First-principles data

According to B2GP-PLYP-D3(BJ)//ωB97X-D3(BJ), the gas-phase dissociative electron attachment e⁻ + (SiMeCl2)2 → CH3SiCl2SiCl2CH2⁻ + H (parent molecule: 1,1,2,2-tetrachloro-1,2-dimethyldisilane) (remark: not checked against measurements) has a reaction threshold energy from thermochemistry at 0 K of 2.03 eV. According to r2SCAN-D4//ωB97X-D3(BJ), the gas-phase dissociative electron attachment e⁻ + GaO2 → GaO⁻ + O (remark: not checked against measurements) has a reaction threshold energy from thermochemistry at 0 K of 0.92 eV. At the r2SCAN-D4//ωB97X-D3(BJ) level, the electron-induced dipolar dissociation of gaseous Co(CO)3(NO) into Co(CO)3⁺ and NO⁻ (remark: not checked against measurements) shows a reaction threshold energy from thermochemistry at 0 K of 10.14 eV. At the CCSD(T)//ωB97X-D3(BJ) level, the capture of a free electron by vapor-phase NiPr with dissociation to CH3CHN⁻ + CH3 (parent molecule: isopropylnitrene) (remark: not checked against measurements) shows a reaction threshold energy from thermochemistry at 0 K of 0.19 eV. At the PBE0-D3(BJ)//ωB97X-D3(BJ) level, the gas-phase dissociative ionization e⁻ + GeCp(OH) → Ge(OH)⁺ + Cp + 2 e⁻ (remark: not checked against measurements) shows a reaction threshold energy from thermochemistry at 0 K of 9.73 eV. According to PBE0-D3(BJ)//ωB97X-D3(BJ), the electron-induced dipolar dissociation of gaseous TaCl(NH2) into TaCl⁺ and NH2⁻ (remark: not checked against measurements; a ground state's spin is unsure) has a reaction threshold energy from thermochemistry at 0 K of 11.38 eV. According to CCSD(T)//ωB97X-D3(BJ), electron-impact ion-pair formation from gas-phase VI4 giving VI3⁺ and I⁻ (remark: not checked against measurements; some of this molecule's thresholds have a large triples correction) has a reaction threshold energy from thermochemistry at 0 K of 7.16 eV. According to B2GP-PLYP-D3(BJ)//ωB97X-D3(BJ), electron-induced heterolytic cleavage of gas-phase Ca(O2CH) into the Ca cation and the O2CH anion (remark: not checked against measurements) has a reaction threshold energy from thermochemistry at 0 K of 7.21 eV. At the B2GP-PLYP-D3(BJ)//ωB97X-D3(BJ) level, the gas-phase ion-pair formation e⁻ + Sn(SiH3) → Sn⁺ + SiH3⁻ + e⁻ (remark: not checked against measurements) shows a reaction threshold energy from thermochemistry at 0 K of 7.99 eV. At the PBE0-D3(BJ)//ωB97X-D3(BJ) level, the gas-phase dissociative electron attachment e⁻ + SnCl3(NEt2) → SnCl3 + NEt2⁻ (remark: not checked against measurements) shows a reaction threshold energy from thermochemistry at 0 K of 1.79 eV. According to B2GP-PLYP-D3(BJ)//ωB97X-D3(BJ), electron-impact cracking of SnF4(AsH3) gas to SnF4⁺ + AsH3 + 2e⁻ (remark: not checked against measurements) has a reaction threshold energy from thermochemistry at 0 K of 14.75 eV. At the CCSD(T)//ωB97X-D3(BJ) level, the gas-phase reaction e + MnOF2 → MnF2 + O⁺ + 2e (remark: not checked against measurements; a large triples correction; spin-contaminated) shows a reaction threshold energy from thermochemistry at 0 K of 16.13 eV.